The reaction O-[C6H11]* + HfCl4 → O-HfCl3* + [C6H11]Cl at a full inhibitor layer of 3-hexyne (bound by hexyne + H* → C6H11*; 2.5 per nm²) on OH-terminated amorphous HfO2 (6.7 OH nm⁻²) (A = 1.19 nm² per cell) was studied in r²SCAN+rVV10 (remark: not checked against measurements; one patch of a glass that a learned potential made), where its ΔE_rxn (separated reactants → adsorbed products) equals -1.06 eV.

Within r²SCAN with semicore states, an O atom (bonded to 2 In and 2 Zn at 2.01 to 2.32 Å) in a-InZnO (In:Zn = 2:1) (quenched, defect-free, sample ID 1) (remark: such values missed their lab check; a learned potential made the glass) is found to have a ¹⁷O quadrupolar coupling constant C_Q of 2.63 MHz.

the gas-phase dissociative electron attachment e⁻ + SnClI → SnI⁻ + Cl was studied in PBE0-D3(BJ)//ωB97X-D3(BJ) (remark: not checked against measurements), where its thermochemical reaction threshold ΔE(0 K) equals 2.29 eV.

Al-terminated C2/m CuAl(001) with one adsorbed H atom per cell (cut with its top layer 0.22 Å above the next (Al) layer, termination variant 1, 146 Å² surface cell, cell with β = 125°) was studied in r²SCAN (remark: not checked against measurements; the bare face reconstructs in this cell; includes a change of the whole surface's reconstruction), where its fraction of reflected electrons with conserved in-plane wavevector equals 0.61 and its probability of electron reflection into another band equals 0.47.

Within rev-vdW-DF2//r²SCAN+rVV10, the reaction Cl* + H* → HCl(g) (recombinative desorption) at an adatom and the nearest rest atom (N-H and Ga-Cl) on otherwise H-covered GaN(0001)-2×2 with N adatoms (1.05 nm² cell) (remark: not checked against measurements) is found to have an overall reaction energy, products separated of 4.23 eV.

Within transition-state theory on r²SCAN+rVV10, the reaction C2H4(g) → C2H4* (addition to dangling bonds; one C atom bonds to each site) at the two atoms of one dimer (bare Ge and bare Ge) on otherwise Cl-covered Si(001)-2×1 (2.36 nm² cell) (remark: this method missed its lab check on barriers) is found to have a log10 r (r in s⁻¹ per free site), from the gas phase at 1 Torr and 800 °C of 4.6, a log10 r (r in s⁻¹ per free site), from the gas phase at 1 Torr and 1000 °C of 4.2, a log10 of the rate coefficient in s⁻¹ for crossing the barrier out of the adsorbed state at 400 °C of 10.5, a log10 of the rate coefficient in s⁻¹ for crossing the barrier out of the adsorbed state at 600 °C of 10.9, a log10 of the rate coefficient in s⁻¹ for crossing the barrier out of the adsorbed state at 800 °C of 11.2 and a log10 of the rate coefficient in s⁻¹ for crossing the barrier out of the adsorbed state at 1000 °C of 11.4.

gaseous Fe(CO)3(SMe2) (name: tricarbonyl(dimethyl sulfide)iron) was studied in r²SCAN-D4//ωB97X-D3(BJ) (remark: not checked against measurements; a ground state's spin is unsure), where its VIE equals 7.41 eV, its adiabatic ionisation energy equals 6.83 eV, its electron affinity at the fixed neutral geometry equals 0.99 eV and its AEA equals 1.65 eV.

The point defect Se_O in wurtzite ZnO (charge +2, atom: Zn with 4 O at 1.91 to 2.18 Å, 1 Se at 2.61 Å and 2 Zn at 2.72 Å, 2.6 Å from the defect) was studied in HSE06 ΔSCF on r²SCAN geometries (remark: such values missed their lab check, which had only other elements), where its ΔBE(Zn 2p) vs. defect-free bulk equals 1.44 eV.

Within rev-vdW-DF2, CH2NCH* ⟶ CH2NC* + H* at the Ni-terminated (100) facet of δ-phase Ni2Si (lattice constants b < a < c) (remark: not checked against measurements) is found to have a surface reaction energy ΔE, each adsorbate in its own cell of 0.11 eV.

Bis(ethylbenzene)molybdenum adsorbed on a full inhibitor layer of acetylacetone (enol) (bound by Hacac → C5H7O2* + ½ H2; 3.4 per nm²), less one molecule per cell, on clean TiN(100) surface (A = 1.78 nm² per cell) was studied in transition-state theory on r²SCAN+rVV10 (remark: not checked against measurements; its electronic state is in doubt; with estimated vibrations), where its Arrhenius Ea for molecular desorption at 250 °C equals 0.63 eV, its log10 of the desorption prefactor of the molecularly adsorbed species in s⁻¹ at 250 °C equals 18.4, its log10 k_des (k_des in s⁻¹) for desorption of the intact molecule at 150 °C equals 11.0 and its log10 k_des (k_des in s⁻¹) for desorption of the intact molecule at 250 °C equals 12.4.

a 5-layer MoSe2 slab with the stacking sequence AbA BcB AbA BcB AbA (bottom-up stacking notation, uppercase anions) was studied in optB86b-vdW (remark: not checked against measurements), where its in-plane lattice constant held at the single-layer value equals 3.291 Å, its areal binding energy per interlayer interface equals 24.97 meV/Å², its Δφ (electrostatic potential in vacuum, above minus below) equals 0.0 mV and its out-of-plane dipole moment per unit area P_2D (positive upward) equals 0.000 pC/m.

Within rev-vdW-DF2, the Mo(NH)Br3 adsorbate on the mixed molybdenum/nitrogen termination of beta-Mo2N(001) (remark: this method missed its lab check; the program warned about an electronic state) is found to have a formation energy taking Mo(s), HBr(g), NH3(g) and H2(g) as the reference states of -5.75 eV.

Within B2GP-PLYP-D3(BJ)//ωB97X-D3(BJ), the gas-phase dissociative ionization e⁻ + SiCl3(dmae) → SiCl3⁺ + dmae + 2 e⁻ (dmae: 2-dimethylaminoethoxo) (remark: not checked against measurements) is found to have a thermochemical reaction threshold ΔE(0 K) of 12.98 eV.

atomic C on the Al/Rh-terminated RhAl(110) surface (1.3 C atoms/nm², most stable site) was studied in rev-vdW-DF2, where its maximum atomic displacement d_max in the host equals 0.13 Å and its strain energy in the host matrix equals 0.38 eV.

CHCO* → CHC* + O* on Ru(0001) precovered with 11.8 O/nm² (in-plane cell area 1.02 nm²) was studied in harmonic transition-state theory on optB88-vdW//rev-vdW-DF2 (remark: the same calculation in rev-vdW-DF2 missed its lab check on clean surfaces' barriers), where its log10 of the backward rate constant in site⁻¹ s⁻¹ at 300 °C and unit coverages equals -2.4.

the gas-phase dissociation InCl3(OMe2)⁺ → InCl2(OMe2)⁺ + Cl was studied in ωB97M-V//ωB97X-D3(BJ) (remark: not checked against measurements), where its dissociation energy at 0 K equals 0.78 eV.

the aqueous conversion of [Si(C2HO4)(OH)3(H2O)] (trigonal bipyramidal, singlet, ligand bound by 1 carboxyl O, protonated at carboxyl O) to [Si(C2O4)(OH)2(H2O)2] (octahedral, singlet, ligand bound by 2 carboxyl O) (balanced by liquid water; ligand, in any protonation state: oxalate) was studied in LC-ωPBE-D3(BJ)/SMD//B3LYP-D4 with no outer waters (remark: not checked against measurements), where its standard ΔG at 25 °C equals 10.9 kJ mol⁻¹.

Within HSE06 on r²SCAN geometries, an In atom (bonded to 6 O; 3.89 Å from the defect) at interstitial H (charge -1; as a hydroxyl; nearest metals In at 2.7 Å, In at 2.8 Å, In at 2.9 Å, In at 3.0 Å and In at 3.1 Å) in amorphous form of In2O3 (remark: such values missed their lab check, which had only other elements; a learned potential made the glass; it may ionize in a larger cell; metals trap two of the electrons, and in HSE06 such forms are almost never as stable as charge +1) is found to have a C_Q(¹¹⁵In) of -91 MHz.

Within r²SCAN+rVV10, an N atom (bonded to 3 H, and to Al of the surface) of intact adsorbed NH3 on clean Al(111) (adsorbed at an areal density of 0.91/nm²) is found to have an internuclear distance of the nitrogen-hydrogen bond of 1.02 Å, an adsorbate–substrate bond distance d(N–Al) of 2.09 Å and a height z (z = 0 at the top heavy atom of the adsorbate-free surface) of 2.4 Å.

Within harmonic transition-state theory on r²SCAN+rVV10//rev-vdW-DF2, the reaction Al(CH3)3* + RhF6* → Al(CH3)3F* + RhF5* on Rh(111) (remark: the same calculation in rev-vdW-DF2 missed its lab check on barriers; the energy of spin polarization is rev-vdW-DF2's; a lower minimum lies just before the saddle; only an estimate, as no saddle converged; the slab's lower magnetic state isn't used; further bonds break past the saddle) is found to have a log10 of the forward rate constant in site⁻¹ s⁻¹ at 200 °C and unit coverages of 13.0, a log10 of the forward rate constant in site⁻¹ s⁻¹ at 300 °C and unit coverages of 13.1 and a log10 of the forward rate constant in site⁻¹ s⁻¹ at 400 °C and unit coverages of 13.1.

gaseous RhClBr2⁻ (quartet, anion of: dibromochlororhodium) was studied in ωB97M-V//ωB97X-D3(BJ) (remark: a ground state's spin is unsure), where its electronic energy of the S = 1/2 state relative to the S = 3/2 state equals 0.04 eV.

Within transition-state theory on PBE0-D3(BJ), the gas-phase reaction SnH3(OEt) → SnH2 + EtOH (remark: not checked against measurements) is found to have a log10 of the high-pressure-limit unimolecular rate constant k∞ in s⁻¹ at 200 °C of -7.1, a log10 of the high-pressure-limit unimolecular rate constant k∞ in s⁻¹ at 300 °C of -3.5 and a log10 of the high-pressure-limit unimolecular rate constant k∞ in s⁻¹ at 400 °C of -0.9.

the gas-phase dissociative electron attachment e⁻ + GeH2Et2 → GeHEt2 + H⁻ was studied in CCSD(T)//ωB97X-D3(BJ) (remark: not checked against measurements), where its thermochemical reaction threshold ΔE(0 K) equals 2.92 eV.

Within CCSD(T)//ωB97X-D3(BJ), the gas-phase dissociation SiHMe(OEt) → SiH(OEt) + CH3 (remark: not checked against measurements) is found to have a D_0 of 2.19 eV.